Computed values

Calculations on Rb2KAsF6 [Fm-3m] (+2.25% shear strain between [001] and [110]) with MS2 (remark: doubtful) yield an electron effective mass m* of 1.27 m₀. Calculations on MgZrO3 [Pm-3m] with PBE yield an electron effective mass m* of 0.24 m₀.